Calculated properties

With HSE06 hybrid DFT, we obtain for a F interstitial neighboring Nb substituting for Zr in monoclinic ZrO2 [P21/c, No. 14] (charge +1, spin 1/2, about C1 symmetry, nucleus: Zr with 7 O at 2.07 to 2.26 Å, 2.2 Å from the atom with the most spin) (remark: a lower, rearranged state exists; the isotropic part is numerically unsure by about 3 MHz; the isotropic part lacks core polarization) an isotropic ⁹¹Zr hyperfine coupling a of 9.20 MHz. With r2SCAN meta-GGA, we obtain for a Si dangling bond (backed by two Si and one Ge) with added NH2 near the interface of SiO2 on Si0.5Ge0.5(001) strained to Si (0.8 Å into the Si0.5Ge0.5 from interface 2) (remark: one site in one model; the site was built around H, so may be tight; a lower structure may be missing; its depth differs with its charge; not checked against measurements) a passivation reaction energy (negative if exothermic) exchanging atoms with N2 molecules and H2 molecules (Fermi level at mid-gap of Si0.5Ge0.5) of -2.00 eV and a passivation reaction energy (negative if exothermic) from NH3, releasing 1/2 H2 (Fermi level at mid-gap of Si0.5Ge0.5) of -1.01 eV. Calculations on the gas-phase formation of SiHBr3 and SiHBrCl2 from SiBr4 and SiH2Cl2 via ligand exchange with transition-state theory with Eckart tunneling on ωB97M-V//ωB97X-D3(BJ) (remark: not checked against measurements) yield a log10 of the reaction probability per collision (100 °C, high-pressure limit) of -30.9, a log10 of the reaction probability per collision (200 °C, high-pressure limit) of -25.6, a log10 of the reaction probability per collision (300 °C, high-pressure limit) of -22.1 and a log10 of the reaction probability per collision (400 °C, high-pressure limit) of -19.6. Calculations on substitutional Zn neighboring substitutional Zn in diamond cubic Si [Fd-3m, No. 227] (total magnetic moment 2 μB for q = 0 and 1 μB for q = -1) with r2SCAN meta-GGA (remark: the spin is unsure; a lower electronic state was found; from an extrapolated curve; such barriers missed their lab check, and real ones can be far lower) yield a classical capture barrier from the configuration-coordinate curves (hole capture at charge -1) of 0.17 eV. With r2SCAN+rVV10, we obtain for a freestanding HfO2 membrane with (112) faces and 8 cation layers, derived from the tetragonal P42/nmc polymorph (orientation given for a 3.6 × 3.6 × 5.2 Å bulk cell, each surface carrying 3 adsorbed HCl per 36 Å²) (remark: not checked against measurements; it may have no barrier to the lower form; sensitive to the arrangement of H; only metastable) a spacing between cation layers 1 and 2 (counted from the face with the higher vacuum level) of 1.766 Å, a spacing between cation layers 2 and 3 (counted from the face with the higher vacuum level) of 1.791 Å, a spacing between cation layers 3 and 4 (counted from the face with the higher vacuum level) of 1.820 Å, a spacing between cation layers 4 and 5 (counted from the face with the higher vacuum level) of 1.789 Å, a spacing between cation layers 5 and 6 (counted from the face with the higher vacuum level) of 1.815 Å and a spacing between cation layers 6 and 7 (counted from the face with the higher vacuum level) of 1.839 Å. With r2SCAN meta-GGA, we obtain for silicon dangling bond with two Si neighbors and one O neighbor, near the interface between Si(001) and Al2O3 (0.6 Å into the Si from interface 2, the lower (001) face of Si against Al2O3, total charge 0, reaction: Si-H + HF → Si-F + H2) (remark: one path at one site in one model; not checked against measurements) a forward barrier of 0.46 eV, a reverse barrier of 1.65 eV and a reaction energy (final less initial state) of -1.18 eV. With HISS, we obtain for an O vacancy near the interface of orthorhombic Hf0.5Zr0.5O2(100) on amorphous SiO2 (0.7 Å into the orthorhombic Hf0.5Zr0.5O2 from interface 1) (remark: one site in one model; a metastable level in HSE06; the defect moves or rebonds away from this site; the same calculation in HSE06 missed its lab check) a transition level above valence band of orthorhombic Hf0.5Zr0.5O2 (+2/+1) of 5.62 eV. With HISS, we obtain for an O vacancy defect neighboring La substituting for Al in corundum (Al2O3) (net spin moment: 0 μB for charge +2, 1 μB for charge +1, metastable defect configuration for charge +1) (remark: such values missed their lab check) a vertical emission energy if radiative (electron capture at charge +2) of 2.91 eV, a vertical photoionization energy (electron release from charge +1) of 5.97 eV, a vertical emission energy if radiative (hole capture at charge +1) of 3.48 eV and a vertical photoionization energy (hole release from charge +2) of 6.53 eV. Calculations on a Zn atom (bonded to 3 O; to 4 O without the defect; 2.66 Å from the defect) at an O vacancy (charge +2; the missing O was bonded to 4 Zn; nearest metals Zn at 2.3 Å, Zn at 2.5 Å, Zn at 2.7 Å, Zn at 2.7 Å and Ga at 3.3 Å) in a-GaZnO (Ga:Zn = 1:1) with HSE06 on r2SCAN geometries (remark: such values missed their lab check; a learned potential made the glass) yield a quadrupole coupling C_Q of ⁶⁷Zn of 44.1 MHz. With rev-vdW-DF2, we obtain for the reaction MoBr4* + B* → MoBr3* + BBr* on Mo(110) precovered with 23.2 B per nm² (1.12 nm² cell) (remark: this method missed its lab check on clean surfaces' barriers; the path may rise further; only an estimate, as no saddle converged) an activation barrier from the separately adsorbed reactants of 0.61 eV. With DD-PBE0, we obtain for self-trapped holes (a peroxide at charge +2) in amorphous In-Ga-Zn oxide (In:Ga:Zn = 5:1:3) (localized within a few Å of a VBM O site, initially with d(O–Zn) = 1.89 Å and d(O–In) = 2.07, 2.24, 2.24 Å) (remark: a learned potential made the glass; not checked against measurements, and a related check on crystals missed; one site in one model) a transition level above valence band (+2/0) of 1.17 eV. Calculations on the P PKA in cubic indium phosphide InP [F-43m, No. 216] (struck atom bonded to 4 In, 14.3 eV transferred, single event, 144 atoms per cell, 0 K, initial momentum along [-0.2 -1 -0.57], 29° off the direction to a bonded atom, In lying 2.2 Å downrange at a lateral offset of 1.2 Å) with r2SCAN molecular dynamics yield a kinetic energy of the struck atom (at 433.84 fs) of 0.20 eV and a kinetic energy of the struck atom (at 652.87 fs) of 0.19 eV. With HISS, we obtain for Mg on Ga's site near the interface of amorphous Al2O3 on β-Ga2O3(-201) (2.2 Å into β-Ga2O3 from interface 1) (remark: one site in one model; shallow levels aren't counted) a stable charge with the Fermi level at the VBM of β-Ga2O3 of 0.00 e and a stable charge with the Fermi level at the CBM of β-Ga2O3 of -1 e. With r2SCAN meta-GGA, we obtain for tetragonal Nb-Al compound NbAl3 [I4/mmm, No. 139] (D022, uniaxial [001] tension under a fixed hydrostatic tension of 2 GPa, all other stress components relaxed, stress and strain taken as increments from the hydrostatic state) a distance between the Nb-Al neighbours that the load stretches most (at 12.5% tensile strain) of 3.085 Å and a distance between the Nb-Al neighbours that the load stretches most (at 15% tensile strain) of 3.126 Å. With RPBE, we obtain for the Si monovacancy on the mixed Ca–Si termination of R-3m CaSi2(10-11) (ideal bulk truncation, energetically most favorable termination) (remark: not checked against measurements; may depend on the cell's size; uses lower magnetic states in which it wasn't relaxed; this ideal face wouldn't be stable in equilibrium) an effective formation energy (against the bulk, stoichiometric crystal at 300 °C) of 0.44 eV. Calculations on B at the Σ5 (001) twist grain boundary in fcc Ir (1.35 solute atoms per nm²) with r2SCAN meta-GGA (remark: this method missed its lab check) yield a segregation energy from its most stable site in bulk Ir (negative if bound) (most stable site) of -1.37 eV. Calculations on the aqueous cleavage of the Si-O bond of Si(OH)-O at a bridgehead of the cage Si(OSiH2O)3SiH (a cluster model of SiO2) by water (helped by H3PO4) (with 3 extra explicit water molecules and 1 M etchant, via an associative route) with PBE0-D3(BJ)/SMD//B3LYP-D4 (remark: this method missed its lab check) yield a Gibbs energy barrier at 25 °C (largest rise from the reactants or any minimum reached first) of 83.6 kJ/mol and a log10 of the Eyring rate per bond in s⁻¹ (25 °C, 1 mol/L of etchant) of -1.9. Calculations on the gas-phase formation of SiH2BrN(CH3)2 and BHBr2 from SiH3N(CH3)2 and BBr3 via ligand exchange with transition-state theory with Eckart tunneling on PBE0-D3(BJ)//ωB97X-D3(BJ) (remark: not checked against measurements) yield a log10 of the rate constant in cm³ molecule⁻¹ s⁻¹ (100 °C, high-pressure limit) of -17.7, a log10 of the rate constant in cm³ molecule⁻¹ s⁻¹ (200 °C, high-pressure limit) of -17.3, a log10 of the rate constant in cm³ molecule⁻¹ s⁻¹ (300 °C, high-pressure limit) of -17.0 and a log10 of the rate constant in cm³ molecule⁻¹ s⁻¹ (400 °C, high-pressure limit) of -16.8. With binary-encounter-Bethe (BEB) theory on G0W0 levels//ωB97X-D3(BJ), we obtain for gaseous Co(CO)2(NO)(OH2) (name: aquadicarbonyl(nitrosyl)cobalt) (remark: not checked against measurements; spin-contaminated) a total electron-impact ionization cross section at 8 eV of 0.0430 Å², a total electron-impact ionization cross section at 10 eV of 0.552 Å², a total electron-impact ionization cross section at 12 eV of 1.19 Å², a total electron-impact ionization cross section at 15 eV of 2.10 Å², a total electron-impact ionization cross section at 20 eV of 4.70 Å² and a total electron-impact ionization cross section at 30 eV of 9.39 Å². With r2SCAN+rVV10//rev-vdW-DF2, we obtain for the reaction SiF2N(CH3)2* → N(CH3)2* + SiF2* on Co/Si-terminated CoSi2(110) (remark: not checked against measurements) a reaction energy (each species adsorbed separately) of 0.13 eV. Calculations on a Zn atom (bonded to 4 O; 3.65 Å from the defect) at an O vacancy with one H 2.1 Å away (charge -1; as H on metal; the missing O was bonded to 1 Ga and 2 Zn; the metals nearest to the vacant site are Zn at 1.4 Å, Ga at 1.6 Å, Zn at 2.8 Å, Zn at 3.4 Å and Zn at 3.6 Å) in a-InGaZnO4 with r2SCAN meta-GGA (remark: not checked against measurements; a learned potential made the glass; metals trap two of the electrons, and in HSE06 such forms are almost never as stable as charge +1; without the cell's charged background, about 0.2 eV higher per unit of positive charge; with the core hole its sign may differ) yield an initial-state Zn 1s binding-energy shift (relative to its element's mean in the defect-free film) of 0.26 eV and an initial-state Zn 1s binding-energy shift (relative to the same atom without the defect) of 0.07 eV. With GGA-PBEsol, we obtain for the band of the bend of NH bonded to two Si (mixed with the antisymmetric Si-N stretch of NH bonded to two Si; the 2nd highest in wavenumber of 3 such; one mode per cell) at the reacting site after the step N-HfCl3* + NH3 → N-HfCl2(NH2)* + HCl (earlier: HfCl4 binds at N-H and loses Cl as HCl) on β-Si3N4(0001) with 6.0 NH2 and 6.0 NH per nm² (1.5 nm² cell) (remark: not checked against measurements; the product may have lower forms; rough, from few k-points) an infrared intensity (per cell, summed over both in-plane directions) of 280 km/mol. Calculations on the reaction WF5* → WF4* + F* (further dissociation; following WF6 → WF5* + F*; the grafted W is bonded to five Co of the surface) on clean Co(0001) (0.84 nm² supercell) with RPBE//r2SCAN+rVV10 (remark: not checked against measurements) yield an activation barrier of -0.02 eV and a reverse barrier of 0.41 eV. With RPBE on rescaled rev-vdW-DF2 geometries, we obtain for Si-terminated C49-TiSi2(021) with one Ti atom 1.3 Å below the surface replaced by W (a shortest, c intermediate, b longest axis) (remark: the same calculation in rev-vdW-DF2 missed its lab check on pure metals; the real surface would probably be partly covered by its own adatoms) a substitution energy (W taken from solid W, Ti returned to solid Ti) of 1.22 eV and a segregation energy (from the like site 4.5 Å deep, negative if this site is favored) of -0.24 eV.